Task: estimate the r2SCAN+rVV10 result for BrIK2 (space group R-3m, no. 166).
Answer: cell volume per atom 38.8 Å^3/atom